{"compound": "ScRuSn", "space_group": "I4/mmm", "method": "r2SCAN", "D(EF) [per eV per atom]": 0.27}
{"compound": "La2RuAl", "space_group": "P63cm", "method": "r2SCAN", "D(EF) [per eV per atom]": 1.01}
{"compound": "BaAg₂U₂S₇", "space_group": "I4/mmm", "method": "r2SCAN+rVV10", "D(EF) [per eV per atom]": 0.14}
{"compound": "VMoGaC", "space_group": "P3̄m1", "method": "r2SCAN", "D(EF) [per eV per atom]": 0.42}
{"compound": "Hf₂ZrNiPd₃As₄", "space_group": "Pm", "method": "r2SCAN", "D(EF) [per eV per atom]": 0.090}
{"compound": "Sc₃Ni₂Au", "space_group": "P4/mmm", "method": "r2SCAN", "D(EF) [per eV per atom]": 0.69}
{"compound": "AgInAlSe4", "space_group": "I-4", "method": "r2SCAN+rVV10", "D(EF) [per eV per atom]": 0.89}
{"compound": "MnNi₃Ga₂", "space_group": "P4/mmm", "method": "r2SCAN", "D(EF) [per eV per atom]": 0.47}
{"compound": "SrCuZn2", "space_group": "R3m", "method": "r2SCAN", "D(EF) [per eV per atom]": 0.42}
{"compound": "Y₈IrGe₃Te₄", "space_group": "R3̄m", "method": "r2SCAN+rVV10", "D(EF) [per eV per atom]": 0.39}
{"compound": "NiRh₅Al₄", "space_group": "P4/mmm", "method": "r2SCAN", "D(EF) [per eV per atom]": 0.31}
{"compound": "K₄PdO₄", "space_group": "I4/m", "method": "r2SCAN", "D(EF) [per eV per atom]": 0.52}